At the LDA level, antimony substituting for molybdenum in ordered W₀.₅Mo₀.₅Se₂ in No. 187 ((0001)-oriented, in-plane biaxial strain of -1.6%, 1 of 4 sites doped) (remark: doubtful: it includes the strain energy of another functional's geometry) shows a substitution energy E_sub of 5.3 eV. According to SevenNet-0 (machine-learned potential), gold substituting for magnesium in Cu₂Mg in No. 166 ((111)-oriented, in-plane biaxial strain of -1.5%, 1 of 8 sites doped) has a substitution energy E_sub of -0.2 eV. At the PET-MAD-S 1.6 (machine-learned potential) level, Cl substituting for Se (next to 4 Hg) in Hg3Zn3S4Se2 in P3m1 (1 in 6) shows a substitution energy E_sub of -0.6 eV. At the MACE-MPA-0 (machine-learned potential) level, iron substituting for nickel (site 3 of 3) in Ni₃PdSi₄ in No. 6 (substitution level 1/12) shows a substitution energy E_sub of 0.3 eV. According to PW91, fluorine substituting for oxygen (site 2 of 2) in silicon(IV) oxide (SiO₂) in No. 182 (substitution level 1/24) (remark: doubtful: it includes the strain energy of another functional's geometry) has a substitution energy E_sub of 3.8 eV. According to TPSS, selenium substituting for sulfur in NiPS in No. 198 (substitution level 1/8) (remark: doubtful: it includes the strain energy of another functional's geometry) has a substitution energy E_sub of 0.3 eV. At the PBE level, lanthanum substituting for cerium in cerium hexaboride (CeB₆) in No. 221 (substitution level 1/4) shows a substitution energy E_sub of -0.3 eV. According to PBEsol, gallium substituting for silicon in ordered ZnSn₀.₅Si₀.₅O₃ in No. 14 (substitution level 1/4) has a substitution energy E_sub of 4.5 eV. At the PBE+D3(BJ) level, antimony substituting for tellurium (site 2 of 3) in ordered MoSe₁.₂₅Te₀.₇₅ in No. 156 (substitution level 1/9) shows a substitution energy E_sub of 0.9 eV. According to LDA, indium substituting for germanium in a sheet of germanium(IV) selenide (GeSe₂) (substitution level 1/12) has a substitution energy E_sub of -0.3 eV. According to r2SCAN, silicon substituting for boron in calcite-type gallium orthoborate in No. 167 (substitution level 1/8) has a substitution energy E_sub of 3.3 eV. At the r²SCAN+rVV10 level, antimony substituting for sulfur (next to 3 W) in WTaS₄ in No. 187 (substitution level 1/16) (remark: doubtful: it includes the strain energy of another functional's geometry) shows a substitution energy E_sub of 2.8 eV.